We ran r²SCAN+SOC on rhombohedral BaCaZn2 (R3m, No. 160) and found that its near-Fermi-level density of states (DOS, window half-width ≈ 0.2 eV) is 0.855 states/eV per atom and its mean carrier speed at the Fermi energy is 3.316 10⁵ m/s.
We ran DFT-PBEsol on tetragonal AuCu2Mg (I-4m2, No. 119) and found that its near-Fermi-level density of states (DOS, window half-width ≈ 0.2 eV) is 0.305 states/eV per atom, its mean carrier speed at the Fermi energy is 10.60 10⁵ m/s, its Hill shear modulus is 38.08 GPa, its modulus of elasticity (Hill average) is 103.6 GPa, its C11 is 142.9 GPa and its C12 is 114.8 GPa.